formula  case  theory  remark  energy of the final state relative to the neutral site alone and H2 in the gas [eV]
unbroken, regular Hf-O bond in the vicinity of the a-HfO2-on-a-SiO2 interface (model no. 2)  0.9 Å into the amorphous HfO2 from interface 1, total charge 0, reaction: among the atoms of Hf-O + H2, a step that breaks Hf-O and H-H and forms Hf-O, Hf-H, Hf-O and O-H  RPBE  one path at one site in one model; may include a change elsewhere in the stack; the end differs between HSE06 and r2SCAN; not checked against measurements  2.25
O vacancy near the interface of orthorhombic Hf0.5Zr0.5O2(100) on amorphous Al2O3  5.1 Å into the amorphous Al2O3 from interface 1, total charge 0, reaction: the O vacancy + H2 → 2 H on its cations  HSE  one path at one site in one model; may include a change elsewhere in the stack; not checked against measurements  -1.01